First-principles data

YAg3Zn2 in P6_3/mmc by r2SCAN => heat of formation -0.20 eV/atom
CoPt7 in Fm-3m by r2SCAN => CIELAB lightness L* 88, CIELAB a* (+ red, − green) 0.00, CIELAB b* (+ yellow, − blue) 3, chroma (C*_ab) 3
Ca2Pd2Au in Immm by r2SCAN => imaginary part of the dielectric constant due to interband transitions at 3 eV 8.0, imaginary part of the dielectric constant due to interband transitions at 5 eV 5.7
V6SiC3 in P2_1/m by r2SCAN => bare plasma frequency ω_pl 2.65 eV, r.m.s. Fermi speed 2.30 ×10⁵ m/s, product of resistivity and mean free path 17.9 ×10⁻¹⁶ Ω m², smallest principal plasma frequency 2.24 eV, max. plasma freq. 3.02 eV, product of resistivity and electron mean free path along the most favourable axis 12.8 ×10⁻¹⁶ Ω m²